Calculated properties

gas-phase reaction SiH2(CH3)2 → SiH2CH3 + CH3; ωB97M-V//PBE0-D3(BJ) (remark: not checked against measurements); ΔH_298K of reaction 383.8 kJ mol⁻¹
the gas-phase reaction TiCp2Cl2 + HF → TiCp2FCl + HCl; PBE0-D3(BJ) (remark: not checked against measurements); ΔH_298K for the reaction -5.3 kJ mol⁻¹; entropy of reaction at 298 K and 1 bar 11 J/(mol K)
SiH(CH3)3 + HCl → SiHCl(CH3)2 + CH4 (gas-phase protonolysis); r2SCAN-D4//ωB97X-D3(BJ); 298 K reaction enthalpy -111.1 kJ mol⁻¹
gas-phase reaction SiF4 + NH3 → SiF3(NH2) + HF; ωB97M(2)//PBE0-D3(BJ); ΔH_298K for the reaction 64.9 kJ mol⁻¹
gas-phase reaction CH3CH(CH3)CH2CH(CH3)CH3 → CH3CH(CH2)CH3 + CH3CHCH3; r2SCAN+rVV10//PBE0-D3(BJ); ΔH_298K of reaction 320.2 kJ mol⁻¹
the gas-phase reaction Al(N(CH3)2)2(CH3) → Al(N(CH3)2)(CH3N)(CH3) + CH3; r2SCAN+rVV10//PBE0-D3(BJ) (remark: not checked against measurements); ΔH_298K of reaction 324.9 kJ mol⁻¹
gas-phase reaction Zn(N(CH3)2)(C2H5) → ZnH(N(CH3)2) + C2H4; ωB97M(2)//PBE0-D3(BJ) (remark: not checked against measurements); ΔH_298K of reaction 103.7 kJ mol⁻¹
bimolecular oxidative-addition reaction between PtCl2(CO)(g) and H2O(g) producing PtH(OH)Cl2(CO)(g); PW6B95-D3(BJ)//ωB97X-D3(BJ) (remark: the same calculation in ωB97M-V missed its lab check on transition metals' reaction enthalpies); 298 K reaction enthalpy 61.4 kJ mol⁻¹